formula; space group; system; method; calculated largest Eg near the Fermi energy [eV]; calculated E_gap (HOMO-LUMO) [eV]
In5GaP6; P1; S substituting for P (site 2 of 3), 1 in 18; DFT-r2SCAN; 1.000; 0.000